At the DD-PBE0 on HSE06 geometries level, a substitutional Ga impurity at the Si site (GaSi) in quartz (SiO$_2$) [P3$_2$21, trigonal] (charge 0, spin 1/2, about C1 symmetry, nucleus: Si with 4 O at 1.60 to 1.63 Å, 3.53 Å from the atom with the most spin) (remark: HSE06, which gave the structure, may spread the hole too far; the isotropic part lacks core polarization) shows a Fermi-contact hyperfine coupling a for silicon-29 of 2.18 MHz and an axial spin-dipolar term b of the ²⁹Si A-tensor (A∥ = a$_{iso}$ + 2b) of -0.39 MHz.
According to DD-PBE0 on HSE06 geometries, a complex of an interstitial C atom and a substitutional In dopant (C$_{\mathrm{i}}$–In$_{\mathrm{Si}}$) in Si (charge 0, spin 1/2, about Cs symmetry, nucleus: Si with 1 C at 1.81 Å and 3 Si at 2.33 to 2.39 Å, 1.81 Å from the atom with the most spin) (remark: sensitive to the k-mesh; rough, as it's sensitive to the k-mesh; the isotropic part lacks core polarization) has a Fermi-contact hyperfine coupling a for silicon-29 of 21.9 MHz and an axial spin-dipolar term b of the ²⁹Si A-tensor (A∥ = a$_{iso}$ + 2b) of 1.15 MHz.
At the hybrid DFT (HSE06) level, a complex of an interstitial O atom and antisite Si on the N sublattice (O$_{\mathrm{i}}$–Si$_{\mathrm{N}}$) in beta-Si$_3$N$_4$ [P6$_3$/m, hexagonal] (charge 0, spin 1/2, on the N site with 3 Si at a mean 1.74 Å, about C1 symmetry, nucleus: Si with 1 O at 1.65 Å and 3 N at 1.70 to 1.81 Å, 2.64 Å from the atom with the most spin) (remark: this charge is never the stable one; the isotropic part lacks core polarization) shows a Fermi-contact hyperfine coupling a for silicon-29 of 5.57 MHz and an axial spin-dipolar term b of the ²⁹Si A-tensor (A∥ = a$_{iso}$ + 2b) of -2.61 MHz.
At the DD-PBE0 on HSE06 geometries level, a complex of a missing Si atom and antisite O on the N sublattice (VSi–ON) in Si$_2$N$_2$O [Cmc2$_1$, orthorhombic] (charge -2, spin 1/2, about C1 symmetry, nucleus: Si with 1 O at 1.63 Å and 3 N at 1.66 to 1.73 Å, 1.66 Å from the atom with the most spin) (remark: the isotropic part lacks core polarization) shows a Fermi-contact hyperfine coupling a for silicon-29 of 27.8 MHz and an axial spin-dipolar term b of the ²⁹Si A-tensor (A∥ = a$_{iso}$ + 2b) of -1.92 MHz.
At the DD-PBE0 on HSE06 geometries level, a complex of interstitial C and interstitial C (C$_{\mathrm{i}}$–C$_{\mathrm{i}}$) in 4H-SiC (4H polytype, charge +1, spin 1/2, about Cs symmetry, nucleus: Si with 5 C at 1.78 to 2.06 Å and 2 Si at 2.64 Å, 1.78 Å from the atom with the most spin) (remark: the isotropic part lacks core polarization) shows a Fermi-contact hyperfine coupling a for silicon-29 of -61.2 MHz and an axial spin-dipolar term b of the ²⁹Si A-tensor (A∥ = a$_{iso}$ + 2b) of -14.3 MHz.